{"formula": "YFe6Ga6", "sg": "Immm", "case": "neutral Ga vacancy (site 3 of 3), 26-atom cell", "xc": "DFT (LDA)", "density of states within about 0.4 eV of the Fermi level [states/eV per atom]": 0.662, "spin polarisation near the Fermi level [%]": -29.28, "net spin moment of the cell [μB]": 22.71, "largest spin moment on one atom [μB]": 2.085}
{"formula": "Hf3Co2Cu", "sg": "P4/mmm", "xc": "PET-OMat-S (machine-learned potential)", "energy of formation [eV/atom]": -0.3}
{"formula": "TaPd11Sn4", "sg": "Ama2", "case": "far pair", "xc": "DFT-PBEsol", "remark": "doubtful", "interaction energy of the pair (negative for attraction) [eV]": -0.328}
{"formula": "Ti4Ta2C5(1 1 0) slab", "sg": "C2/m", "case": "8.8 Å thick", "xc": "v2-sregTM", "density of states within about 0.2 eV of the Fermi level [states/eV per atom]": 0.534}
{"formula": "Ba2CdTeO6(1 1 0) slab", "sg": "Fm-3m", "case": "8.8 Å thick", "xc": "DFT-HSE06", "surface energy [J/m2]": 1.0}
{"formula": "Nb2W2Mo3(1 0 0) slab", "sg": "C2/m", "case": "5.0 Å thick", "xc": "HSE03+SOC", "remark": "doubtful: it includes the strain energy of another functional's geometry", "surface energy [J/m2]": 3.4}
{"formula": "A15 niobium-tin", "case": "Au(Nb), 1/24 substitution", "xc": "DFT (LDA)", "density of states within about 0.4 eV of the Fermi level [states/eV per atom]": 0.958}
{"formula": "ordered SrPbSi0.5Ge0.5", "sg": "Pmn21", "xc": "DFT-r2SCAN", "density of states within about 0.4 eV of the Fermi level [states/eV per atom]": 0.499, "energy of mixing from SrPbSi and SrPbGe in the Pnma structure [meV/atom]": 0.208}
{"formula": "L21 ScPd2In", "case": "Pt(Pd), 1/16 substitution", "xc": "PBEsol+DMFT", "largest lasting moment of a d shell in the paramagnet [μB]": 0.022, "largest instantaneous moment of a d shell [μB]": 0.713}
{"formula": "Ba3Ni2O6", "sg": "I4/mmm", "xc": "DFT-r2SCAN", "energy of formation [eV/atom]": -2.0}
{"formula": "chromium diarsenide", "sg": "Pnn2", "case": "Cu(i)⁰, 36-site supercell", "xc": "DFT-HSE06", "calculated gap between filled and empty levels [eV]": 0.000}
{"formula": "Ti3VIn2", "sg": "Amm2", "xc": "rSCAN", "remark": "doubtful", "density of states within about 0.4 eV of the Fermi level [states/eV per atom]": 0.683, "spin polarisation near the Fermi level [%]": 4.57, "largest spin moment on one atom [μB]": 2.037}
{"formula": "ordered Ni4Zn1.5Hg1.5Ge", "sg": "Amm2", "xc": "DFT-r2SCAN", "density [g/cm³]": 11.00, "mean distance to the nearest neighbour [Å]": 2.510, "lattice constant a [Å]": 6.208, "lattice constant b [Å]": 6.181, "lattice constant c [Å]": 11.11, "mean distance from Zn to its 12 nearest neighbours [Å]": 2.670}
{"formula": "PbCdSeTe", "sg": "R3m", "case": "Te(Pb)⁰, pure-element reservoirs, 28-atom supercell", "xc": "MS1", "remark": "doubtful: it includes the strain energy of another functional's geometry", "defect formation energy [eV]": 2.6}
{"formula": "Ra2AuO3", "sg": "Immm", "case": "(001) surface, 6.7 Å film", "xc": "MGGAC", "work function [eV]": 1.3}
{"formula": "Ti2N2S(0 1 0) slab", "sg": "Cmc21", "case": "5.9 Å thick", "xc": "DFT-PBEsol", "ionization energy [eV]": 5.1}
{"formula": "Nb3Mn5Co3Al", "sg": "P3m1", "case": "v(Nb)⁰ (next to 3 Al, 6 Co, 6 Mn and 1 Nb), pure-element reservoirs, 36-atom supercell", "xc": "PET-OMat-S (machine-learned potential)", "defect formation energy [eV]": 3.3}
{"formula": "NbSn3S8", "sg": "P2/m", "xc": "DFT-r2SCAN", "density of states within about 0.4 eV of the Fermi level [states/eV per atom]": 0.197}
{"formula": "BaO3(0 1 0) slab", "sg": "Aea2", "case": "10.7 Å thick", "xc": "DFT-r2SCAN", "electron affinity [eV]": 1.6}
{"formula": "CoPt3", "sg": "Pmmm", "case": "Zn(Pt) (next to 4 Co and 8 Pt), 8.33% Zn substitution", "xc": "DFT-r2SCAN", "density of states within about 0.4 eV of the Fermi level [states/eV per atom]": 0.860, "spin polarisation near the Fermi level [%]": -33.93, "net spin moment of the cell [μB]": 11.78, "largest spin moment on one atom [μB]": 2.248}
{"formula": "TaWS2Se2", "case": "As(Se) (next to 1 Ta and 2 W) in a sheet, 1/12 substitution", "xc": "DFT-r2SCAN", "density of states within about 0.4 eV of the Fermi level [states/eV per atom]": 0.420}
{"formula": "Ti8O15", "sg": "P-1", "case": "F substituting for O (site 14 of 15), 1 in 30", "xc": "SevenNet-0 (machine-learned potential)", "substitution energy [eV]": 0.0}
{"formula": "ordered Sn1.25Ge0.25Si1.5C", "sg": "Fmm2", "xc": "TM", "remark": "doubtful: it includes the strain energy of another functional's geometry", "energy of mixing from Ge3Si3C2 and Sn3Si3C2 in the Pmm2 structure [meV/atom]": 24.45}
{"formula": "SrAgIn2", "sg": "R-3m", "xc": "DFT (LDA)", "remark": "doubtful: it includes the strain energy of another functional's geometry", "energy of formation [eV/atom]": -0.3}